Calculated properties

Formula	Symmetry	Case	Theory	Remark	Result
HZO	Pc, no. 7	complex of interstitial H and a Ta substitutional on Hf, net spin 1 μB at charge +1 and 0 μB at charge 0, in a metastable form at charge +1	r2SCAN	one charge is never the lowest (negative U); one vibration describes it poorly; from an extrapolated curve; such barriers missed their lab check, and real ones can be far lower	classical capture barrier from the configuration-coordinate curves (electron capture at charge +1) 0.15 eV; Marcus capture barrier (electron capture at charge +1) 0.00 eV
rhombohedral LaAlO3	R-3c	vanadium (V, which isn't a vacancy) on Al's site, net spin 1 μB at charge +1 and 2 μB at charge 0	HSE06	such barriers missed their lab check, and real ones can be far lower	classical capture barrier from the configuration-coordinate curves (electron capture at charge +1) 0.71 eV; Marcus capture barrier (electron capture at charge +1) 0.72 eV; Marcus capture barrier (hole capture at charge 0) 0.69 eV
monoclinic HfO2	P21/c	C on O's site next to La on Hf's site, on the O site with 4 Hf neighbours at a mean 2.20 Å, net spin 0 μB at charge -1 and 1 μB at charge -2, in a metastable form at charge -1	HSE06	a lower electronic state was found; such barriers missed their lab check, and real ones can be far lower	classical capture barrier from the configuration-coordinate curves (electron capture at charge -1) 1.41 eV; Marcus capture barrier (electron capture at charge -1) 1.41 eV
beta-Ga2O3	C2/m	Hf on Ga's site next to a vacancy of Ga, on the Ga site with 4 O neighbours at a mean 1.84 Å and the Ga site with 4 O neighbours at a mean 1.84 Å, net spin 1 μB at charge -1 and 0 μB at charge -2, in a metastable form at charge -1	HISS	it has rearranged away from the named sites; one charge is never the lowest (negative U); the host also self-traps holes; from an extrapolated curve; such barriers missed their lab check, and real ones can be far lower	classical capture barrier from the configuration-coordinate curves (hole capture at charge -2) 0.10 eV